Computed values

Formula; Case; Theory; Remark; Quadrupole coupling C_Q of ¹⁷O [MHz]
low-density a-InGaZnO4 (ρ = 5.24 g/cm³); "O atom (bonded to 1 In, 1 Ga and 2 Zn; 3.31 Å from the defect) at interstitial H (charge +1; as a hydroxyl; nearest metals Ga at 2.5 Å, Zn at 2.5 Å, Zn at 2.9 Å, In at 3.1 Å and In at 3.4 Å)"; HSE06 on r2SCAN geometries; "such values missed their lab check; a learned potential made the glass"; 2.92